Relaxed structures from a DFT study of the aqueous oxidation of the Si-Si bond of Si(OH)3-Si(OH)3 (a cluster model of silicon) by H2O2; 3 further explicit waters, multistep oxidation

They can include metastable forms and fragments. Learned potentials proposed many of the starting structures.

The reactants' complex (14 H, 11 O and 2 Si atoms, singlet), relaxed in B3LYP-D4 in a continuum of water:
27
pbc="F F F"
O 2.722 0.755 0.153
Si 1.639 0.249 -0.975
O 0.437 1.387 -0.959
O 2.412 0.156 -2.423
Si 0.794 -1.892 -0.531
O 0.524 -2.139 1.061
O 1.832 -3.119 -0.902
O -0.597 -2.012 -1.433
O 0.301 2.76 1.402
O 1.105 1.809 2.13
O -2.829 0.685 1.035
O -1.983 0.363 -1.575
O -0.686 -0.152 2.42
H 2.311 1.134 0.966
H -0.469 1.123 -1.267
H 2.905 0.924 -2.755
H 0.051 -1.437 1.581
H 2.106 -3.225 -1.826
H -1.114 -2.834 -1.408
H 0.289 2.369 0.49
H 0.451 1.08 2.337
H -2.6 0.611 0.079
H -2.971 1.632 1.186
H -2.482 0.563 -2.381
H -1.669 -0.566 -1.66
H -1.504 0.158 1.937
H -0.975 -0.379 3.318

The products' complex (14 H, 11 O and 2 Si atoms, singlet), relaxed in B3LYP-D4 in a continuum of water:
27
pbc="F F F"
O -2.605 -2.273 -0.346
Si -1.411 -1.159 -0.387
O -1.98 0.276 0.165
O -0.941 -1.084 -1.94
Si 1.304 -1.325 1.175
O 1.407 0.248 1.602
O 1.574 -2.228 2.509
O 2.443 -1.668 0.063
O 1.449 1.903 -0.754
O -0.186 -1.637 0.58
O 1.649 -0.354 -2.196
O -0.886 1.253 2.526
O -1.276 2.498 -1.17
H -3.167 -2.332 0.442
H -1.781 1.097 -0.358
H -0.001 -0.835 -2.137
H 0.605 0.647 2.045
H 1.563 -3.195 2.436
H 2.297 -1.281 -0.836
H 0.512 2.167 -0.873
H 1.473 1.44 0.109
H 1.644 0.563 -1.802
H 2.112 -0.295 -3.046
H -1.237 0.826 3.322
H -1.423 0.9 1.78
H -1.516 2.522 -2.111
H -1.623 3.325 -0.798

An intermediate (14 H, 11 O and 2 Si atoms, singlet), relaxed in B3LYP-D4 in a continuum of water:
27
pbc="F F F"
O 2.971 0.484 -0.359
Si 1.345 0.236 -0.722
O 0.787 1.577 0.359
O 0.535 1.026 -1.983
Si 0.158 -1.465 0.384
O -1.357 -1.665 -0.246
O 0.95 -2.916 0.289
O -0.159 -1.227 2.014
O 1.885 -0.963 -2.011
O 2.831 -1.942 -1.505
O -1.64 2.051 0.631
O -2.162 0.689 -1.541
O -2.13 0.549 2.665
H 3.171 1.12 0.343
H 1.118 1.516 1.267
H 0.713 0.648 -2.858
H -1.763 -0.906 -0.719
H 1.717 -2.869 -0.325
H 0.596 -1.214 2.622
H -2.037 1.609 -0.18
H 3.496 -1.377 -1.06
H -0.586 1.888 0.514
H -1.913 1.482 1.44
H -2.814 0.843 -2.242
H -1.272 0.886 -1.923
H -2.987 0.095 2.637
H -1.452 -0.154 2.508
